{"formula": "cluster of 4 Pd atoms on Mo(110)", "case": "no reaction with the surface", "xc": "r2SCAN+rVV10", "remark": "this method missed its lab check", "energy of the heaped or upright form less the flat-lying form [eV]": 2.04}
{"formula": "atomic Cl adsorbed on α-cristobalite SiO2(101) with 2.4 OSiMe3 and 2.4 OH per nm²", "case": "coverage 0.61 per nm², reacted: on 1 Si, CH3 came loose from the slab, and in the surface 1 Si-C bond opened", "xc": "RPBE-D3//r2SCAN+rVV10", "remark": "not checked against measurements; one of several forms of this termination; other products may be lower", "E_ads for reactive adsorption from the gas phase (negative if exothermic) [eV]": -1.28}
{"formula": "a free-standing (100) film of 6 cation layers cut from polar orthorhombic (Pca21) HfO2", "case": "polar axis c, 1×2 cell, bare, doped with 1 Al for Hf and 1 interstitial H per 51 Å² cell, dopants in the second cation layer", "xc": "LDA on r2SCAN+rVV10 geometries", "remark": "not checked against measurements; includes a lasting rearrangement of the host", "dissolution energy of aluminium from α-alumina and H2O, with monoclinic HfO2 as by-product [eV per Al]": -0.613, "change in vacuum-level offset upon doping (face nearer the dopants minus far face) [eV]": 0.19}
{"formula": "C2H6 adsorbate on a clean TiO2(101) substrate (anatase phase)", "case": "coverage 0.86 × 10¹⁴ cm⁻², molecular state", "xc": "RPBE-D3//r2SCAN+rVV10", "adsorption energy, defined as E(adsorbate/surface) − E(surface) − E(free adsorbate) [eV]": -0.35}
{"formula": "Co-decorated (10-11)[1-210] symmetric tilt grain boundary in hcp Ru", "case": "on Ru sites, solute coverage 2.53 atoms/nm²", "xc": "LDA + Landauer transport", "remark": "the same calculation in r2SCAN missed its lab check on pure metals' clean boundaries; what a magnetic solute adds depends strongly on the functional; the functionals differ on the solute's moment; may not be converged; its magnetic state is unsure", "spin-up areal resistance [fΩ m²]": 0.633, "spin-down RA product [fΩ m²]": 0.633}
{"formula": "Ge", "sg": "Fd-3m", "case": "in shear on (111) along [-1-12], other stresses relaxed", "xc": "DFT (r2SCAN)", "relative volume change at 1.4% shear strain [%]": 0.0, "relative volume change at 3.5% shear strain [%]": 0.0, "relative volume change at 7% shear strain [%]": 0.0, "relative volume change at 10.5% shear strain [%]": 0.1, "relative volume change at 14% shear strain [%]": 0.3, "relative volume change at 17.5% shear strain [%]": 0.4}
{"formula": "amorphous In-Ga-Zn oxide (In:Ga:Zn = 3:1:1)", "case": "In atom (bonded to 6 O at 2.13 to 2.20 Å), defect-free, quenched sample 1", "xc": "LAK on r2SCAN geometries", "remark": "such values missed their lab check, which had only other elements; a learned potential made the glass; the sign means little, as η is near 1", "¹¹⁵In quadrupolar coupling constant C_Q [MHz]": -123}
{"formula": "gas-phase reaction Si(CH3)3(N(C(CH3)(NCH3))(CH3)) → HMe-amd + Si(CH2)(CH3)2", "case": "HMe-amd: N,N'-dimethylacetamidine", "xc": "RPBE//PBE0-D3(BJ)", "remark": "the same calculation in ωB97M-V missed its lab check on main-group barriers", "activation enthalpy of an individual reaction step at 298 K [kJ/mol]": 250.8}
{"formula": "zinc-blende Ge0.5Si0.5", "case": "Nb replacing Si (Nb(Si))", "xc": "DD-RSH-CAM", "r_min(Nb–Ge), charge state q = +1 [Å]": 2.49, "niobium displacement from the lattice site in the +1 charge state [Å]": 0.95, "r_min(Nb–Ge), charge state q = 0 [Å]": 2.49, "niobium displacement from the lattice site in the 0 charge state [Å]": 0.67, "r_min(Nb–Ge), charge state q = -1 [Å]": 2.49, "niobium displacement from the lattice site in the -1 charge state [Å]": 0.14}
{"formula": "cleavage by aqueous H3PO4 of the Ta–N bond in a TaO(OH)2-NHTaO(OH)2 cluster modeling the oxidized surface of tantalum nitride", "case": "explicit solvation by 3 further H2O, 1 mol dm⁻³ etchant, mechanism in which the metal first coordinates the new ligand", "xc": "ωB97M-V/SMD//B3LYP-D4", "remark": "this method missed its lab check; includes the metal's uptake of water; the metal may hold too few waters; forms with a further bridge, which can be much lower, were left out", "Gibbs free energy of the reactant complex relative to the separated reactants at 25 °C [kJ/mol]": -95.2, "Gibbs free energy change at 25 °C from the separated reactants to transition state 1 (Ta-O bond-forming step) [kJ/mol]": -77.0, "Gibbs free energy of the intermediate (bond intact, new non-water ligand on the metal) relative to the separated reactants at 25 °C [kJ/mol]": -126.3, "free energy of the second transition state (Ta–N bond breaking) relative to the isolated reactants at 25 °C [kJ/mol]": -85.6, "ΔG of the product complex vs. separated reactants (25 °C) [kJ/mol]": -167.1}
{"formula": "gas-phase dissociative ionization e⁻ + SiHMe → SiMe + H⁺ + 2 e⁻", "xc": "CCSD(T)//ωB97X-D3(BJ)", "remark": "not checked against measurements", "thermodynamic threshold (T = 0 K) [eV]": 16.83}
{"formula": "D024 Pt3Zr", "case": "crystal structure from r2SCAN", "xc": "DFT-PBEsol", "resistivity–mean free path product for transport along a, constant-λ approximation [×10⁻¹⁶ Ω m²]": 90.2, "c-axis ρ₀λ figure of merit in the constant-mean-free-path approximation [×10⁻¹⁶ Ω m²]": 41.8, "ρλ product (constant mean free path, from the direction-averaged conductivity) [×10⁻¹⁶ Ω m²]": 65.1}
{"formula": "zinc-blende InAs", "sg": "No. 216", "case": "H replacing As (H(As))", "xc": "r2SCAN+rVV10", "r_min(H–In), charge state q = 0 [Å]": 1.80, "hydrogen displacement from the lattice site in the 0 charge state [Å]": 1.07}
{"formula": "gas-phase reaction Pb(OH)4 → Pb(OH)3 + OH", "xc": "ωB97M-V//PBE0-D3(BJ)", "remark": "not checked against measurements", "BDE at 298 K [kJ/mol]": 246.2, "Gibbs free energy change of the reaction at 298 K and 1 bar [kJ/mol]": 200, "Gibbs free energy change of the reaction at 500 K and 1 bar [kJ/mol]": 169, "Gibbs free energy change of the reaction at 700 K and 1 bar [kJ/mol]": 138}
{"formula": "gas-phase dissociative ionization e⁻ + V(O)Me2 → V(O)Me⁺ + CH3 + 2 e⁻", "xc": "PBE0-D3(BJ)//ωB97X-D3(BJ)", "remark": "not checked against measurements", "thermodynamic threshold (T = 0 K) [eV]": 10.22}
{"formula": "gas-phase dissociative ionization e⁻ + BCl2(NMe3) → BCl(NMe3) + Cl⁺ + 2 e⁻", "xc": "PBE0-D3(BJ)//ωB97X-D3(BJ)", "remark": "not checked against measurements", "thermodynamic threshold (T = 0 K) [eV]": 17.58}